Simulation summary

compound; space group; case; functional; result
Mo4Ti3; #139; -; r2SCAN meta-GGA; "mass density 7.834 g/cm3; average distance from each atom to its closest neighbor 2.703 Å; cell parameter a 3.141 Å; unit-cell edge length c 22.66 Å; average of the 8 shortest interatomic distances from the Ti site 2.801 Å"
MoAg2Br6; #148; under uniaxial strain of +1% in the [11-20] direction, other dimensions fixed; HSE06 hybrid DFT; magnetization M 0.22 μ_B/atom
PtTe2O6F2; P-3; -; r2SCAN+rVV10; "mass density 6.221 g/cm3; average distance from each atom to its closest neighbor 1.935 Å; cell parameter a 5.680 Å; unit-cell edge length c 5.581 Å; average of the 4 shortest interatomic distances from the Te site 1.964 Å"
PbTi4Sb; #187; -; SevenNet-l3i5 (machine-learned potential); atomic volume 18.7 Å3/atom